Computed values

low-density amorphous InGaZnO$_4$ (5.53 g/cm³), O atom (bonded to 3 In at 2.06 to 2.23 Å), defect-free, quenched sample 7 | r2SCAN with semicore states (remark: such values missed their lab check; a learned potential made the glass) | C_Q(¹⁷O) 4.46 MHz